DFT results

Task: estimate the r2SCAN on r2SCAN+rVV10 geometries result for the reaction Si-Si + HF → Si-F + H-Si of one molecule with one Si-Si bond in a-Si:H supercell of composition H12Si108 (hydrogen atomic fraction 10%) (at one 2.36 Å bond picked as typical, with the attacked Si bonded to 4 Si, and the leaving Si to 4 Si at angles of 88°, 102° and 111° to the bond) (remark: barely checked against measurements; a learned potential made the glass; some cells of the glass have a lower form; probably about 0.2 eV too low, to judge by coupled cluster on molecules; the highest of 2 saddles).
Answer: energy of the activated complex relative to the free gas and the bare glass 1.76 eV

Task: estimate the optB88-vdW//r2SCAN+rVV10 result for the reaction Hf(NMe2)4 → C8H23HfN4* + H* (by C-H scission; Hf(NMe2)4 = tetrakis(dimethylamido)hafnium) at a full inhibitor layer of pyrrole (bound by pyrrole → C4H4N* + ½ H2; 4.7 per nm²), less one molecule per cell, on bare W(110) slab (1.48 nm² cell) (remark: not checked against measurements).
Answer: ΔETS (vs. separated reactants) -0.45 eV, ETS − EIS, with the adsorbed state as initial state (IS) 0.87 eV, ΔETS = ETS(with inhibitor) − ETS(without inhibitor), best site on each surface 2.48 eV and E(adsorbed products) − E(separated reactants) -0.67 eV

Q: What does optB88-vdW//r2SCAN+rVV10 give for the reaction C6H11O* + H2 → C6H12O + H* at a full inhibitor layer of 3-hexyne (bound by hexyne + H* → C6H11*; 2.5 per nm²) on a-HfO2 with a surface OH coverage of 6.7 per nm² (1.19 nm² cell) (remark: r2SCAN+rVV10 missed its lab check on layers' densities and losses; a lower path may exist; one patch of a glass that a learned potential made; the reference surface relaxed to a lower form)?
A: The ΔETS (vs. separated reactants) is 1.48 eV.

Q: What does ωB97M-V//r2SCAN+rVV10 give for the reaction [C5H9O2]* + Ru(EtCp)2 → EtCp* + [C5H9O2]Ru(EtCp) (Ru(EtCp)2 = bis(ethylcyclopentadienyl)ruthenium) at a full inhibitor layer of pivalic acid (bound by tBuCOOH + OH* → C5H9O2* + H2O; 2.8 per nm²) on amorphous SiO2 with 4.1 OH per nm² (1.45 nm² cell) (remark: not checked against measurements; from a constrained structure, not a true saddle; one patch of a glass that a learned potential made; the slab has a lower form)?
A: The ΔETS (vs. separated reactants) is 3.98 eV and the ETS − EIS, with the adsorbed state as initial state (IS) is 4.79 eV.

Task: estimate the optB88-vdW//r2SCAN+rVV10 result for the reaction Ru(EtCp)2 → C14H17Ru* + H* (by C-H scission; Ru(EtCp)2 = bis(ethylcyclopentadienyl)ruthenium) at a full inhibitor layer of butylphosphonic acid (bound by BuPO3H2 → PC4H10O3* + ½ H2; 5.7 per nm²), less one molecule per cell, on bare Ru(0001) slab (1.57 nm² cell) (remark: not checked against measurements; the reference layer relaxed to a lower form).
Answer: ΔETS (vs. separated reactants) 1.31 eV, ETS − EIS, with the adsorbed state as initial state (IS) 2.26 eV, ΔETS = ETS(with inhibitor) − ETS(without inhibitor), best site on each surface 2.98 eV and E(adsorbed products) − E(separated reactants) 1.23 eV

Q: What does optB88-vdW//r2SCAN+rVV10 give for the reaction Ru(tmm)(CO)3 → C7H5O3Ru* + H* (by C-H scission; Ru(tmm)(CO)3 = tricarbonyl(trimethylenemethane)ruthenium) at a full inhibitor layer of butanethiol (bound by BuSH → C4H9S* + ½ H2; 5.4 per nm²) on bare Pt(111) slab (1.67 nm² cell) (remark: not checked against measurements; a surface atom is drawn up, over an unknown barrier; from a constrained structure, not a true saddle)?
A: The ΔETS (vs. separated reactants) is 3.82 eV, the ETS − EIS, with the adsorbed state as initial state (IS) is 4.36 eV and the ΔETS = ETS(with inhibitor) − ETS(without inhibitor), best site on each surface is 6.03 eV.

Task: estimate the rev-vdW-DF2//r2SCAN+rVV10 result for the reaction MoCl5 → MoCl4* + Cl* at a full inhibitor layer of bis(dimethylamino)dimethylsilane (bound by SiMe2(NMe2)2 + 2 H* → SiC4H13N* + C2H7N; 2.0 per nm²), less one molecule per cell, on amorphous WO3 with 4.1 × 10¹⁴ OH/cm² (model of W native oxide) (1.46 nm² cell) (remark: not checked against measurements; an unconfirmed saddle; one patch of a glass that a learned potential made).
Answer: ΔETS (vs. separated reactants) -0.68 eV, ETS − EIS, with the adsorbed state as initial state (IS) 0.92 eV and ΔETS = ETS(with inhibitor) − ETS(without inhibitor), best site on each surface -0.13 eV

Q: What does r2SCAN+rVV10 give for the reaction Mo(MeCp)(CO)2(NO) → O* + C8H7MoNO2* (Mo(MeCp)(CO)2(NO) = dicarbonyl(methylcyclopentadienyl)(nitrosyl)molybdenum) at a full inhibitor layer of bis(dimethylamino)dimethylsilane (bound by SiMe2(NMe2)2 → SiC4H12N* + C2H6N*; 1.1 per nm²) on TiN(100) (clean surface) (1.78 nm² cell) (remark: not checked against measurements; its electronic state is in doubt; the top may be a constrained point on the way into the layer)?
A: The ΔETS (vs. separated reactants) is -0.46 eV and the ΔETS = ETS(with inhibitor) − ETS(without inhibitor), best site on each surface is 2.05 eV.

Task: estimate the rev-vdW-DF2 on r2SCAN+rVV10 geometries result for the reaction Ti-O + H2 → Ti-H + H-O of one molecule with one Ti-O bond in TiO2 (amorphous) (mean over 3 typical bonds) (remark: barely checked against measurements; a learned potential made the glass; probably about 0.2 eV too low, to judge by coupled cluster on molecules; the search is unsure in glasses with a metal; reducing the cations instead may be far more favourable; at some sites the attacked bond doesn't fully break; at some sites it includes a lasting rearrangement of the glass).
Answer: energy of the activated complex relative to the free gas and the bare glass 2.12 eV

Task: estimate the optB88-vdW//r2SCAN+rVV10 result for the reaction [C2H5O]* + Mo(NtBu)2(NMe2)2 → NMe2* + [C2H5O]Mo(NtBu)2(NMe2) (Mo(NtBu)2(NMe2)2 = bis(tert-butylimido)bis(dimethylamido)molybdenum) at a full inhibitor layer of ethanol (bound by EtOH + OH* → C2H5O* + H2O; 5.4 per nm²), less one molecule per cell, on a-Al2O3 with a surface OH coverage of 7.2 per nm² (1.11 nm² cell) (remark: not checked against measurements; from a constrained structure, not a true saddle; one patch of a glass that a learned potential made; the constraint may raise the top; the slab has a lower form).
Answer: ΔETS (vs. separated reactants) 0.48 eV

Task: estimate the r2SCAN+rVV10 result for the reaction HfCl4 → HfCl3* + Cl* at a full inhibitor layer of acetylacetone (enol) (bound by Hacac → C5H7O2* + ½ H2; 3.3 per nm²), less one molecule per cell, on bare Mo(110) slab (1.54 nm² cell) (remark: not checked against measurements).
Answer: ΔETS (vs. separated reactants) -1.46 eV, ETS − EIS, with the adsorbed state as initial state (IS) 0.08 eV, ΔETS = ETS(with inhibitor) − ETS(without inhibitor), best site on each surface 1.72 eV and E(adsorbed products) − E(separated reactants) -1.74 eV

Task: estimate the r2SCAN on r2SCAN+rVV10 geometries result for the reaction Si-C + H2S → Si-SH + H-C of one molecule with one Si-C bond in a-SiCN:H with 39 at.% H (modeled as Si36N22C28H54) (at one 1.89 Å bond picked for a low transition state and for a low product, with the attacked Si bonded to 1 H, 1 N and 2 C, and the leaving C to 1 H and 3 Si at angles of 90°, 110° and 146° to the bond) (remark: barely checked against measurements; the glass is a bond-switching model; probably about 0.2 eV too low, to judge by coupled cluster on molecules).
Answer: energy of the activated complex relative to the free gas and the bare glass 1.49 eV and Ea (from the molecule's lowest state next to the bond) 1.67 eV

Q: What does optB88-vdW//r2SCAN+rVV10 give for the reaction Mo(NMe2)4 → MoC8H24N4* (in which the surface's N-Si bond parts; Mo(NMe2)4 = tetrakis(dimethylamido)molybdenum) on amorphous Si3N4, surface groups: 4.3 NH2/nm² + 4.3 NH/nm² (1.16 nm² cell) (remark: r2SCAN+rVV10 missed its lab check on barriers; a structure isn't fully relaxed; its edge-sharing tetrahedra may be unusually reactive; one patch of a glass that a learned potential made; the slab has a lower form)?
A: The ΔETS (vs. separated reactants) is 0.50 eV.

Q: What does RPBE//r2SCAN+rVV10 give for the etch step (*Si)2(*SiI)SiI + I(g) → (*Si)2SiI2 + *SiI• (I• breaking the Si-Si dimer bond) on (2×1)-reconstructed Si(100) carrying one I on every dimer atom (1.18 nm² cell) (remark: r2SCAN+rVV10 missed its lab check on barriers; a higher saddle may lie on the way; includes the strain of a crowded layer; semilocal DFT tends to lower or remove radicals' barriers; the saddle may be that of another motion; without the halogen atom's spin-orbit coupling)?
A: The apparent activation barrier relative to the separated reactants is 1.97 eV.

Q: What does PBE0-D3(BJ) on r2SCAN+rVV10 geometries give for the reaction Si-O + HCl → Si-Cl + H-O of one molecule with one Si-O bond in organosilicate glass (SiCOH) with two methyl groups to three Si (modelled as Si27C18O45H54) (mean over 3 typical bonds) (remark: barely checked against measurements; the glass is a bond-switching model; probably about 0.2 eV too low, to judge by coupled cluster on molecules)?
A: The energy of the activated complex relative to the free gas and the bare glass is 1.31 eV and the Ea (from the molecule's lowest state next to the bond) is 1.69 eV.

Task: estimate the PBE0-D3(BJ) on r2SCAN+rVV10 geometries result for the reaction Si-F + H2O → Si-OH + HF of one molecule with one Si-F bond in fluorinated silicate glass (SiOF) containing 7 at.% F (Si36F8O68 cell) (at one 1.58 Å bond picked for a low product, with the attacked Si bonded to 1 F and 3 O, and the leaving F to 1 Si) (remark: barely checked against measurements; the glass is a bond-switching model; probably about 0.2 eV too low, to judge by coupled cluster on molecules).
Answer: energy of the activated complex relative to the free gas and the bare glass 1.12 eV and Ea (from the molecule's lowest state next to the bond) 1.62 eV

Q: What does optB88-vdW//r2SCAN+rVV10 give for the reaction SiH3(NiPr2) → SiH2(NiPr2)* + H* (SiH3(NiPr2) = (diisopropylamino)silane) at a full inhibitor layer of butanethiol (bound by BuSH → C4H9S* + ½ H2; 6.1 per nm²) on bare Cu(111) slab (1.48 nm² cell) (remark: not checked against measurements; a surface atom is drawn up, over an unknown barrier; from a constrained structure, not a true saddle)?
A: The ΔETS (vs. separated reactants) is 2.67 eV and the ETS − EIS, with the adsorbed state as initial state (IS) is 3.21 eV.

Task: estimate the r2SCAN+rVV10 result for the reaction O-H* + Ru(tmm)(CO)3 → O-Ru(CO)3(tmm·H)* (Ru(tmm)(CO)3 = tricarbonyl(trimethylenemethane)ruthenium) at a full inhibitor layer of (dimethylamino)trimethylsilane (bound by SiMe3(NMe2) + H* → SiC3H9* + C2H7N; 2.5 per nm²), less one molecule per cell, on amorphous Si2N2O with 1.7 NH2, 3.4 OH and 3.4 NH per nm² (1.18 nm² cell) (remark: not checked against measurements; its edge-sharing tetrahedra may be unusually reactive; one patch of a glass that a learned potential made; the slab has a lower form).
Answer: ΔETS (vs. separated reactants) 1.59 eV, ETS − EIS, with the adsorbed state as initial state (IS) 2.21 eV, ΔETS = ETS(with inhibitor) − ETS(without inhibitor), best site on each surface 1.28 eV and E(adsorbed products) − E(separated reactants) 0.46 eV